| Crystal | Case | Functional | Remark | Result |
|---|---|---|---|---|
| bilayer of a-HfO2 on top of a-In2O3 | Hf atom (bonded to 5 O at 1.90 to 2.17 Å; 3.1 Å from the defect's centre; 2.3 Å into the amorphous HfO2 from the interface) at an O vacancy with 2 La in place of 2 Hf beside it (charge 0; 1.6 Å into the amorphous HfO2 from the interface) in a stack | r2SCAN ΔSCF on HSE06 geometries | atoms' shifts narrowly missed their lab check; one small model of the interface; includes a wider rearrangement of the stack; the frozen core made Hf's shifts 21% too large in test molecules | defect-induced shift in the Hf 4f binding energy of the same atom -0.29 eV |
| gallium phosphide | hafnium-on-gallium substitution (HfGa), charge -1, spin 1, about C3v symmetry, nucleus: Ga with 4 P at 2.34 to 2.37 Å, 3.88 Å from the atom with the most spin, mean of 3 alike | r2SCAN on HSE06 geometries | - | Voronoi spin population of the atom 0.022 electrons |
| sapphire (alumina) | lanthanum–magnesium complex (LaAl–MgAl), charge 0, spin 1/2, about C1 symmetry, nucleus: O with 4 Al at 1.86 to 1.99 Å, 2.74 Å from the atom with the most spin | PBEsol on HSE06 geometries | - | ¹⁷O isotropic hyperfine coupling constant -2.75 MHz; anisotropic part b of the ¹⁷O hyperfine interaction (A∥ = a_iso + 2b) -4.63 MHz; C_Q(¹⁷O) 2.11 MHz; Voronoi spin population of the atom 0.027 electrons |
| initially clean Cu(111) with 4.6 O atoms added per nm² | recoil ejection of CuO from the surface, CuO kicked as a unit along the outward surface normal, shared ligands included, bound by 9 Cu-Cu and 2 O-Cu bonds, Cu 1.10 Å below the topmost atom, 0.66 nm² supercell, T = 0 K, one 7.869 eV recoil trajectory | r2SCAN molecular dynamics | - | E_k of CuO normal to the surface (t = 13.34 fs) 6.72 eV; E_k of CuO normal to the surface (t = 26.01 fs) 5.20 eV; E_k of CuO normal to the surface (t = 41.71 fs) 3.44 eV; E_k of CuO normal to the surface (t = 61.47 fs) 2.23 eV; E_k of CuO normal to the surface (t = 81.3 fs) 3.11 eV; E_k of CuO normal to the surface (t = 99.22 fs) 1.92 eV |
| diffusion of the pair of substitutional Al and a vacancy on Ti sites along the Σ11 (113)[1-10] symmetric tilt grain boundary in rock-salt TiN | - | r²SCAN | not checked against measurements; not relaxed in its magnetic state | segregation energy referenced to the identical defect in bulk TiN (negative values favor segregation) -0.85 eV |
| ligand-exchange pathway from SiHCl3 + Ga(CH3)3 to SiCl3CH3 + GaH(CH3)2 in the gas phase | - | transition-state theory with Eckart tunneling on r2SCAN-D4//ωB97X-D3(BJ) | not checked against measurements | log10 of the high-pressure-limit rate constant (cm³ molecule⁻¹ s⁻¹) at 100 °C -27.5; log10 of the high-pressure-limit rate constant (cm³ molecule⁻¹ s⁻¹) at 200 °C -24.9; log10 of the high-pressure-limit rate constant (cm³ molecule⁻¹ s⁻¹) at 300 °C -23.2; log10 of the high-pressure-limit rate constant (cm³ molecule⁻¹ s⁻¹) at 400 °C -22.0 |
| Ga2O3 in the amorphous state | O atom (bonded to 3 Ga; 3.81 Å from the defect) at an O vacancy (charge 0; the missing O was bonded to 3 Ga; nearest metals Ga at 1.4 Å, Ga at 1.7 Å, Ga at 2.5 Å, Ga at 3.3 Å and Ga at 3.4 Å) | r²SCAN | such values missed their lab check; a learned potential made the glass | ¹⁷O quadrupolar coupling constant C_Q 5.09 MHz; EFG asymmetry parameter η 0.69 |
| pristine MgO(100) | ordered monolayer of the sulfonic acid C12H26O3S (R-SO3H → RSO3* + H*, R = dodecyl, H* on a surface anion), grafting density 4.55 molecules/nm², 2 per simulation cell | BEEF-vdW on rev-vdW-DF2 geometries | this kind of calculation missed its lab check; such changes were mostly too negative | Φ_coated − Φ_uncoated (step in E_vac at zero band bending) 1.42 eV |